Calculations on a pair made of calcium incorporated on the gallium sublattice and cadmium incorporated on the gallium sublattice in gallium mononitride (charge -1, spin 1/2, about Cs symmetry, nucleus: Ga with 4 N at 1.94 to 1.96 Å, 3.34 Å from the atom with the most spin) with DD-PBE0 on HSE06 geometries (remark: the isotropic part lacks core polarization) yield a Fermi contact term for ⁶⁹Ga of -7.58 MHz and an anisotropic part (A∥ − a$_{iso}$)/2 of the ⁶⁹Ga hyperfine interaction of 0.46 MHz.
With DD-PBE0 on HSE06 geometries, we obtain for a pair made of nitrogen incorporated on the oxygen sublattice and sulfur incorporated on the oxygen sublattice in monoclinic gallium sesquioxide (charge 0, spin 1/2, on the O site with 3 Ga at a mean 1.91 Å and the O site with 3 Ga at a mean 1.87 Å, about C1 symmetry, nucleus: Ga with 4 O at 1.83 to 1.86 Å, 3.29 Å from the atom with the most spin) (remark: this charge is never the stable one; the isotropic part lacks core polarization) a Fermi contact term for ⁶⁹Ga of -8.08 MHz and an anisotropic part (A∥ − a$_{iso}$)/2 of the ⁶⁹Ga hyperfine interaction of 0.39 MHz.
With PBEsol on HSE06 geometries, we obtain for Ta on Ga's site in zinc-blende GaAs (space group F-43m) (charge +1, spin 1/2, about D2d symmetry, nucleus: Ga with 4 As at 2.45 Å, 8.02 Å from the atom with the most spin, mean of 8 alike) (remark: the isotropic part lacks core polarization) a Fermi contact term for ⁶⁹Ga of 6.47 MHz and an anisotropic part (A∥ − a$_{iso}$)/2 of the ⁶⁹Ga hyperfine interaction of 0.30 MHz.
Calculations on Ru on Ga's site in zinc-blende GaP (space group F-43m) (charge -1, spin 1, about C3v symmetry, nucleus: Ga with 4 P at 2.34 to 2.37 Å, 3.85 Å from the atom with the most spin, mean of 6 alike) with DD-PBE0 on HSE06 geometries (remark: the ground state is unsure; the isotropic part lacks core polarization) yield a Fermi contact term for ⁶⁹Ga of 71.2 MHz and an anisotropic part (A∥ − a$_{iso}$)/2 of the ⁶⁹Ga hyperfine interaction of 2.57 MHz.